[HSE06 hybrid DFT] O vacancy near the interface of orthorhombic HfO2(100) on amorphous SiO2, 4.6 Å into the amorphous SiO2 from interface 2, at a site bonded to 2 Si (remark: one site in one model; this method missed its lab check): isotropic part of the 29Si hyperfine tensor at the atom with the largest spin, charge state +1 = -1196.5 MHz
[PBEsol ΔSCF on HSE06 geometries] Al2O3-covered Al0.25Ga0.75N(0001), O atom (bonded to 3 Al at 1.74 to 1.90 Å; 2.2 Å from the defect's centre; 3.0 Å into the amorphous Al2O3 from the interface at the Ga face (0001) of Al0.25Ga0.75N) at an O vacancy (charge 0; 3.6 Å into the amorphous Al2O3 from the interface at the Ga face (0001) of Al0.25Ga0.75N) in a stack (remark: atoms' shifts narrowly missed their lab check; one small model of the interface; the glass has partly ordered): EB − ⟨EB⟩ for O 1s (average taken inside the amorphous Al2O3 without the defect) = -0.45 eV, O 1s ΔBE (initial-state part, ref. mean BE inside a-Al2O3 without the defect) = -0.40 eV, final-state term in ΔEB(O 1s), taking the interior mean of the defect-free amorphous Al2O3 as zero = -0.05 eV
[r2SCAN + T-matrix and Boltzmann transport] zinc-blende GeSi (F-43m), Er on Ge's site, ordered model, charge +1, Er relaxed off the site, no free-carrier scattering, 1e20 defects/cm³ (remark: this method missed its lab check on dopants that give free carriers; the real, disordered material conducts heat much less well; sensitive to a small gap between the defect's levels): average rate of phonon scattering by defects at 0.5 THz = 0.096 ns⁻¹, average rate of phonon scattering by defects at 1 THz = 2.8 ns⁻¹, average rate of phonon scattering by defects at 1.5 THz = 160 ns⁻¹, average rate of phonon scattering by defects at 2 THz = 82 ns⁻¹, average rate of phonon scattering by defects at 3 THz = 130 ns⁻¹, average rate of phonon scattering by defects at 4 THz = 110 ns⁻¹
[DFT (PBEsol)] perovskite-type SrHfO3 co-doped on the Hf sublattice with 1 In and 1 Ta per 8 formula units, lowest arrangement found, stress-free, space group P-1, pseudocubic axes a ≤ b ≤ c, single domain at 0 K and fixed strain (remark: the same calculation in r2SCAN+rVV10 missed its lab check): lowest principal static dielectric constant = 27.5, intermediate principal value of the static permittivity tensor = 32.9, maximum principal static relative permittivity = 34.3